Calculated properties

Crystal & Case & Method & Remark & Result \\
\hline
an O vacancy with added 2 H near the interface of amorphous Al2O3 on amorphous InGa3Zn2O8 & 0.7 Å into the amorphous Al2O3 from interface 1 & HISS & one site in one model; includes a wider rearrangement of the stack; an unsure charge correction; a lower structure may be missing; the passivant doesn't stay bonded at the defect; a nearby site is lower; a lower state of another sort isn't counted; not checked against measurements & passivation reaction energy at the midgap Fermi level of amorphous InGa3Zn2O8, chemical potential set by H2 molecules (negative if exothermic) -3.64 eV \\
H-decorated V_Si near the Si2N2O/Si(001) interface & 3.5 Å into the Si from interface 1 & DFT-HSE06 & one site in one model; a broken-symmetry spin state; not checked against measurements & ΔE_rxn for passivation (ref. molecular H2, EF at Si midgap, neg. = exothermic) -1.01 eV \\
(V_O + 2H) defect near the interface of Si4O5N2 with the Si(001) substrate & 0.6 Å into the Si from interface 2 & DFT-r2SCAN & one site in one model; a nearby site is lower; a lower state of another sort isn't counted; not checked against measurements & ΔE_rxn for passivation (ref. molecular H2, EF at Si midgap, neg. = exothermic) 0.05 eV \\